DFT results

When Cu2RuY8 (C2/m) is calculated with DFT-r2SCAN, the calculated band gap is 0.00 eV. We ran DFT-HSE06 on a sheet of ScSb3Se4Te2 (Cm) (2 monolayers) and found that its calculated band gap is 0.38 eV. When the (11-20) MnSc2MgO6 surface (R-3) (film 5.3 angstroms in thickness) is calculated with DFT-HSE06, the calculated band gap is 2.86 eV. We ran DFT-PBEsol on SnNi2Ti2 (P4_2/mnm) and found that its elastic constant C33 is 258.9 GPa, its elastic constant C44 is 78.20 GPa, its Poisson's ratio (Hill average) is 0.290, its longitudinal speed of sound in a polycrystal is 5.878 km/s, its transverse speed of sound in a polycrystal is 3.195 km/s and its elastic Debye temperature is 435.9 K.